DFT results

With r2SCAN+rVV10, we obtain for O1 Sb1 in Pm-3m a DOS within ~0.4 eV of E_F of 0.217 states/eV per atom.
With SCAN, we obtain for 6R-CaSi2 in R-3m a DOS within ~0.4 eV of E_F of 0.148 states/eV per atom.